DFT results

Compound  Symmetry  Theory  Mean atomic volume [Å^3/atom]
GeBiSbSe4  I-4m2  DFT-LDA  25.7